Calculated properties

compound; symmetry; method; remark; energy of mixing from In3GaAlAs5 and Sb3GaAlAs5 in the Cm structure [meV/atom]
InSb2GaAlAs5; Cm; DFT-PBEsol; doubtful: the cell and its end members may not have kept one structure; 103.8